Formula & Symmetry & Functional & Result \\
\hline
Np2YTl3Se6 & #12 & r2SCAN+rVV10 & electron effective mass along [100] 0.35 m₀; electron mass parallel to the b-axis 0.38 m₀; electron effective mass perpendicular to the ab plane 3.6 m₀ \\
OsHo2B6 & #55 & r2SCAN & CIE 1976 lightness 73; CIELAB a* 0.00; yellowness (b*) 0.00; CIELAB chroma C* 0.00 \\
VAgRbTe3 & #11 & r2SCAN+rVV10 & net magnetization 0.00 μ_B/atom \\
YAs3S6 & P21/m & r2SCAN+rVV10 & electron mass parallel to the b-axis 0.18 m₀; electron effective mass at 17° from the normal to the ab plane 1.4 m₀; me* (17° from [100]) 5.8 m₀ \\
Ag2GeS3 & #44 & r2SCAN & stiffness coefficient c11 74.7 GPa; stiffness coefficient c12 36.5 GPa; stiffness coefficient c13 49.5 GPa; stiffness coefficient c22 78.4 GPa; stiffness coefficient c23 60.2 GPa; stiffness coefficient c33 82.0 GPa \\
Al2SrSb2 & #166 & r2SCAN + spin-orbit coupling & spin splitting of the valence band 0.00 meV; spin-splitting coefficient αVB 0.00 eV Å; spin splitting ΔCB 0.00 meV; spin-splitting coefficient α for conduction electrons 0.00 eV Å \\
ZnTiB2O6 & #14 & r2SCAN & valence-band separation Ev1 − Ev2 0.00 eV \\
GaRh2CaP & #107 & r2SCAN & interband imaginary permittivity ε″ at 3 eV 11; interband imaginary permittivity ε″ at 5 eV 5.2 \\
TiBeLaN3 & #11 & r2SCAN & mh* along [101] 0.36 m₀; hole effective mass along b 2.1 m₀; hole effective mass mh* at 2° to the [10−1] axis 3.8 m₀ \\
Ag3La6N2 & #139 & r2SCAN & real part of the dielectric constant at a wavelength of 633 nm -3.8; imaginary part of the dielectric function at 633 nm 7.9 \\
CoMnCaP2 & #119 & r2SCAN & cell volume per atom 16.1 Å3/atom \\
NbCaF6 & #5 & r2SCAN shifted to the HSE06 gap & refractive index extrapolated to infinite wavelength 1.49; optical dielectric constant 2.23; optical constant n at 589 nm 1.52; long-wavelength refractive-index anisotropy 0.019; 589 nm birefringence 0.021; threshold energy for direct absorption of 1 per micrometer 2.39 eV \\
W8V & #139 & r2SCAN & V 3d electron count per atom (filled states) 3.9; vanadium 3d band centre (filled states only, Fermi level at zero) -1.96 eV; W 5d electron count per atom (filled states) 4.9; tungsten 5d band centre (filled states only, Fermi level at zero) -3.04 eV \\
PtCs2Cl4 & #123 & r2SCAN + spin-orbit coupling & spin splitting of the valence band 0.00 meV; spin-splitting coefficient αVB 0.00 eV Å; spin splitting ΔCB 0.00 meV; spin-splitting coefficient α for conduction electrons 0.00 eV Å \\
Ga5VTi4 & #123 & r2SCAN & Ga 4p electron count per atom (filled states) 2.4; gallium 4p band centre (filled states only, Fermi level at zero) -3.38 eV \\
AgC2S2O6F6 & P-1 & HSE06 & calculated band-gap energy 2.18 eV \\